We ran rev-vdW-DF2 on breakdown of Ti(CH2)Cl3 already adsorbed on Si/Ti-terminated Ti5Si3(0001) into TiCl3* and CH2* (remark: the program warned about an electronic state) and found that its length of the breaking Ti-C bond in the transition state is 2.77 angstrom, its magnitude of the TS imaginary frequency with the slab atoms held fixed is 47 1/cm, its Q_ads^TS (Bader, net) is -1.29 e and its E_ZPE(TS) − E_ZPE(IS) is 0.00 eV.